First-principles data

Calculations on the (100) surface of FrNa2P (space group Pmmn) (7.4 Å film) with r2SCAN+D4 yield a VBM depth below vacuum of 2.65 eV.